Compound & Space group & Theory & Optical reflectivity R at 450 nm [%] & Optical reflectivity R at 550 nm [%] & Optical reflectivity R at 633 nm [%] & Optical reflectivity R at 650 nm [%] \\
\hline
BaAu2InS4 & I222, #23 & r²SCAN+rVV10 & 28 & 20 & 18 & 18 \\
Ge$_3$La$_2$PPt$_4$ & P$\bar{4}$m2 & r2SCAN meta-GGA & 42 & 45 & 48 & 48 \\
BaLaRh2In4 & Amm2 & r2SCAN meta-GGA & 50 & 50 & 50 & 49 \\
Au$_3$La$_2$PtZn$_4$ & P$\bar{4}$m2 & r2SCAN meta-GGA & 59 & 58 & 62 & 63 \\
BaPdZnGa2 & I-4m2 & r2SCAN meta-GGA & 49 & 53 & 63 & 63 \\
ScCu2Al2 & I4/mmm & r2SCAN meta-GGA & 39 & 40 & 51 & 55 \\
La$_2$Pt$_3$Si & Pmm2 & r2SCAN meta-GGA & 44 & 48 & 53 & 53 \\
GeLa$_2$Se & Pmmn & r²SCAN+rVV10 & 34 & 32 & 34 & 35 \\
PdRh$_2$Te$_2$ & Ibam & r2SCAN meta-GGA & 53 & 56 & 57 & 57 \\
CIn$_2$Rh$_6$ & P4/mmm & r2SCAN meta-GGA & 53 & 66 & 66 & 66 \\
AuNiS$_2$ & R$\bar{3}$m & r2SCAN meta-GGA & 37 & 38 & 35 & 34 \\
Ni$_2$SiTi & P6$_3$/mmc & r2SCAN meta-GGA & 57 & 52 & 48 & 46 \\